Simulation summary

r2SCAN predicts that the (130) surface of RbErZnSe3 [Cmcm] has a surface energy γ of 0.35 J m-2. r2SCAN+U gives the (01$\bar{1}$5) surface of NiHgF$_6$ [R$\bar{3}$] (no spin) (remark: perhaps lowered by a distortion) a surface energy γ of 0.57 J m-2. r2SCAN gives the (10$\bar{1}$1) surface of ZrMgN$_2$ [P3m1] (remark: may be polar) a surface energy γ of 1.60 J m-2. r2SCAN+rVV10 predicts that the (11$\bar{2}$2) surface of ZnHf$_5$Sb$_3$ [P6$_3$/mcm] has a surface energy γ of 1.70 J m-2. r2SCAN predicts that the (001) surface of Ga$_2$Rh$_2$Ba [I4/mmm] has a surface energy γ of 0.85 J m-2. r2SCAN+rVV10 gives the (11$\bar{2}$0) surface of CdMgTe$_2$ [R3m] a surface energy γ of 0.42 J m-2. r2SCAN predicts that the (101) surface of TiCu$_4$Te$_4$ [I$\bar{4}$2m] (remark: may be polar) has a surface energy γ of 0.52 J m-2. r2SCAN predicts that the (118) surface of Zn$_3$Sr$_2$As$_2$O$_2$ [I4/mmm] has a surface energy γ of 0.82 J m-2. r2SCAN predicts that the (10-11) surface of CaPdPb [P-62m] has a surface energy γ of 0.82 J m-2. r2SCAN predicts that the (101) surface of chalcopyrite ZnSiAs$_2$ has a surface energy γ of 0.85 J m-2. r2SCAN gives the (212) surface of V12CrSi3 [Pmmm] a surface energy γ of 2.60 J m-2. r2SCAN predicts that the (130) surface of ZnBa$_4$O [Immm] has a surface energy γ of 0.27 J m-2. r2SCAN gives the (010) surface of HfCa$_2$O$_4$ [Pbca] a surface energy γ of 1.20 J m-2. r2SCAN gives the (110) surface of Cu$_3$SiTe$_4$ [I$\bar{4}$2m] a surface energy γ of 0.45 J m-2. r2SCAN gives the (112) surface of La$_5$AsS$_4$ [I4/mmm] a surface energy γ of 0.79 J m-2. r2SCAN predicts that the (01$\bar{1}$) surface of AlInCu$_2$SeS$_3$ [P1] has a surface energy γ of 0.52 J m-2. r2SCAN gives the (310) surface of Ta$_3$HfN$_4$ [Pm$\bar{3}$m] (remark: perhaps lowered by a distortion) a surface energy γ of 1.61 J m-2. r2SCAN predicts that the (001) surface of AlSc$_2$B$_6$ [Pbam] has a surface energy γ of 2.71 J m-2. PBEsol predicts that the (110) surface of Pd$_2$W [Immm] has a surface energy γ of 2.32 J m-2. r2SCAN predicts that the (11$\bar{2}$0) surface of Ga$_2$Zn$_{15}$Y$_2$ [R$\bar{3}$m] has a surface energy γ of 1.07 J m-2. r2SCAN gives the (101) surface of FeLaGe$_3$ [I4mm] a surface energy γ of 1.16 J m-2. r2SCAN gives the (301) surface of BaNb2O6 [Pmma] (remark: may be polar) a surface energy γ of 0.95 J m-2. r2SCAN gives the (110) surface of InCdAgS$_3$ [C222$_1$] a surface energy γ of 0.48 J m-2. r2SCAN+rVV10 predicts that the (011) surface of SnTe$_3$ [P2$_1$/m] has a surface energy γ of 0.35 J m-2. r2SCAN gives the (01-12) surface of Ti3N2 [R-3c] a surface energy γ of 2.27 J m-2. r2SCAN gives the (101) surface of Rb3Tl3Bi2 [Cmcm] a surface energy γ of 0.19 J m-2. r2SCAN predicts that the (001) surface of K2NiF4-type K2CoF4 [I4/mmm] has a surface energy γ of 0.23 J m-2. r2SCAN gives the (010) surface of La3Mg4Si4 [Immm] a surface energy γ of 0.83 J m-2. PBEsol gives the (001) surface of Ba11Cd8Bi14 [C2/m] a surface energy γ of 0.48 J m-2. r2SCAN predicts that the (20-1) surface of Bi4O4Se3 [Cm] (remark: may be polar) has a surface energy γ of 0.43 J m-2. r2SCAN gives the (010) surface of LaPO4 [P21/c] a surface energy γ of 0.63 J m-2. r2SCAN predicts that the (123) surface of AgReO4 [I41/a] has a surface energy γ of 0.27 J m-2.